Computed values

formula, symmetry, system, theory, remark, result
Ba1 Cu1 I1 O6, P312, -, SevenNet-l3i5 (machine-learned potential), -, mean atomic volume 15.4 Å³/atom
In1 La1 N8 Sc6, C2/m, -, r2SCAN meta-GGA, -, formation enthalpy -1.72 eV atom⁻¹
C10H6S2, P-1, at 1.5 gigapascals, SCC-DFTB+LJ (tight binding), doubtful, conduction-band effective mass 4.41 m_0
Cd1 F6 Os1, R-3, -, DFT (PBEsol), -, magnetic moment per atom 0.25 μB per atom